Simulation summary

CH3C(O)2CHC(O)O adsorbed on Rh(100)
functional: rev-vdW-DF2
net atoms-in-molecules (AIM) charge of the adsorbate: -1.56 e
work-function difference between the surface with and without the adsorbate, one adsorbate per 1.16 nm²: -0.14 eV
wavenumber of the stiffest harmonic adsorbate mode: 3042 cm⁻¹